| Crystal | Space group | Case | Method | Remark | Result |
|---|---|---|---|---|---|
| Al3ScInN5 | R3m | +2.4% strain along the [0001] axis, no transverse cell relaxation | HSE12 | - | theoretical minimum direct band gap 2.927 eV; energy relative to the unstrained structure 8.317 meV/atom; axial stress under uniaxial loading (tensile positive) 9.059 GPa |
| Sn2AuNi2 | P3m1 | P = 3 GPa | HSE | - | theoretical band gap 0.00 eV |
| SnHfSe4 | P2/m | - | HLE17 | - | density of states N(E) averaged over approximately EF ± 0.4 eV 0.247 states/eV per atom |
| IrRbSe2 | R3m | lattice fixed to that of KIrSe2 | M11 | - | theoretical minimum direct band gap 6.431 eV |
| AlInSc2N4 | P2/m | - | r²SCAN | - | formation energy from the elements -1.34 eV per atom |
| 10H-carborundum | P3m1 | under uniaxial strain of -1% in the [0001] direction | DFT-LDA | - | energy relative to the unstrained structure 1.798 meV/atom; axial stress under uniaxial loading (tensile positive) -5.586 GPa |
| strontium aluminum niobate | Fm-3m | under uniaxial strain of +4.5% in the [111] direction | r2SCAN+D3(BJ)+SOC | - | theoretical minimum direct band gap 3.270 eV |
| V3ZrC4 | Pmm2 | - | r²SCAN | - | density of states N(E) averaged over approximately EF ± 0.2 eV 0.500 states/eV per atom |
| Co3RuY2 | R-3m | lattice fixed to that of Sc2RuCo3 | HISS | - | density of states N(E) averaged over approximately EF ± 0.2 eV 0.415 states/eV per atom; spin polarisation near the Fermi level -42.89 %; highest spin magnetic moment among all atomic sites 1.838 Bohr magnetons |
| AlY3N | Pm-3m | (111) plane strained biaxially by -1.6% | TM | - | V/N 20.9 Å³/atom |
| AlIn2As3 | P63mc | - | PET-MAD-S 1.6+D3(BJ) (machine-learned potential) | - | isotropic average of the lattice thermal conductivity tensor at room temperature 18.00 W/(m K); κL (⊥ c, 300 K) 19.78 W/(m K); c-axis κ_lat at room temperature 14.45 W/(m K); Tr(κL)/3 at room temperature with zero isotopic mass variance 18.03 W/(m K) |
| LaBrClI | Pm | +1.12% [100]/[010] shear strain | r²SCAN | - | energy relative to the unstrained structure 0.267 meV/atom; shear stress τ 0.237 GPa |
| RhCr2 | Fd-3m | - | SevenNet-l3i5 (machine-learned potential) | - | minimum optical phonon frequency ω_min at the Γ point (imaginary modes negative) 154.5 cm^-1 |
| Nb5TaZr2S12 | P1 | - | WC | doubtful: it includes the strain energy of another functional's geometry | formation energy from the elements -1.19 eV per atom |
| Ti2TaGe | Fm-3m | on the lattice of Ti2TaSn | HSE12 | - | theoretical band gap 0.00 eV |
| calcium disulphide | I4/mcm | - | PET-OMAD-S (machine-learned potential) | - | elastic stiffness c44 36.94 GPa; ν (Hill average) 0.221; vL (polycrystal) 6.186 km s⁻¹; transverse elastic wave velocity in the polycrystal 3.701 km s⁻¹; θD from elastic constants 448.6 K |